Calculated properties

Q: What does a learned potential, on a structure that the potential relaxed and DFT didn't give for TiVBr6 (P4_2/m)?
A: The volume after relaxation with a machine-learning interatomic potential instead of DFT is 28.53 A^3/atom, the E_f (MLIP energy and geometry, not DFT-relaxed) is -1.211 eV/atom and the ΔE_MLIP vs. competing phases (MLIP-relaxed, not DFT-relaxed) is 21 meV per atom.

Task: estimate the r²SCAN result for Cs2TeO3 (P321).
Answer: magnetization M 0.0 μB/atom

Q: What does r2SCAN+rVV10 give for Na2PbI4 (Cmmm)?
A: The calculated band gap is 3.2 eV.

Q: What does r2SCANh give for cadmium cyanamide (R-3m)?
A: The magnetization M is 0.0 μB/atom.

Q: What does GGA-PBE give for LiZr2Si2 (P4/mbm)?
A: The density ρ is 4.64 g/cm³, the cohesive energy (E_coh) is 5.29 eV/atom and the Fermi-level density of states is 0.29 per eV per atom.

Task: estimate the r²SCAN result for LiCuCoF6 (Pc).
Answer: calculated lowest direct bandgap 0.47 eV

Q: What does r²SCAN give for HoThAsS (P4/mmm)?
A: The modulus of rigidity is 52 GPa and the elastic modulus (E) is 134 GPa.

Q: What does r²SCAN give for Sc2FeIr4SiB2 (P4/mbm)?
A: The magnetization M is 0.0 μB/atom.

Q: What does r²SCAN give for MgZr3Nb6 (P4mm)?
A: The volume is 20 A^3/atom.

Task: estimate the PBE, unrelaxed result for ordered NaMnSb0.5As0.5 (P4mm).
Answer: average altermagnetic spin splitting (PBE) 0.079 eV, maximum altermagnetic spin splitting (PBE) 0.39 eV and maximum site-resolved magnetic moment calculated with PBE 3.67 Bohr magnetons

Q: What does r²SCAN give for CsCl-type TlI (Pm-3m)?
A: The magnetization M is 0.0 μB/atom.

Q: What does r2SCAN+rVV10 give for CsRuBrF5 (P2_1/m)?
A: The volume is 19 A^3/atom.